Simulation summary

Formula	Symmetry	Method	Remark	Formation energy [eV/atom]
ScZrCuZn	P4mm	DFT (PBEsol)	-	-0.25
ordered ZnZr0.5Ti0.5O3	R3	DFT (r2SCAN)	-	-2.71
Ta2NbVN4	P4mm	hybrid DFT (HSE06)	not the ground state; doubtful: it includes the strain energy of another functional's geometry	-1.02
AgGa4AlS8	P-42m	DFT (PBEsol)	-	-0.71
CaNi3Al2	P6/mmm	revTPSS	doubtful: it includes the strain energy of another functional's geometry	-0.42
Mg3Pb3Se5Te	P3m1	PET-OMAD-S (machine-learned potential)	-	-0.70
Cs2PbCl3I	I4mm	DFT (r2SCAN)	-	-1.82
TiCu2Si	P4/mmm	r2SCAN+rVV10	-	-0.30
K2YBiSe4	P2/m	mBEEF	-	-1.41
KAlGeO4	I-4	SOGGA11	-	-2.01
PbGeSi4	P3m1	PET-OMAD-S (machine-learned potential)	-	0.22
Mn4Zn3GaPb4	Amm2	DFT-LDA	not the ground state; doubtful: it includes the strain energy of another functional's geometry	0.25